Task: estimate the DFT (PBE) result for Y2CeH9 [P-3m1, trigonal] (remark: doubtful).
Answer: near-Fermi-level density of states (DOS, window half-width ≈ 0.4 eV) 0.450 states/eV per atom and spin polarization near E_F 70.69 %

Task: estimate the WC result for Fe3Pt3SbAs2 [P-62m, hexagonal].
Answer: near-Fermi-level density of states (DOS, window half-width ≈ 0.4 eV) 1.044 states/eV per atom, spin polarization near E_F -57.26 % and maximum site-projected spin moment 2.645 μB

Task: estimate the r2SCAN meta-GGA result for WMo2ReS8 [Pmm2, orthorhombic].
Answer: near-Fermi-level density of states (DOS, window half-width ≈ 0.4 eV) 0.228 states/eV per atom

Q: What does r2SCAN meta-GGA give for a neutral Cu vacancy in L12 Cu3Ag [Pm-3m] (32-atom cell)?
A: The near-Fermi-level density of states (DOS, window half-width ≈ 0.4 eV) is 0.291 states/eV per atom.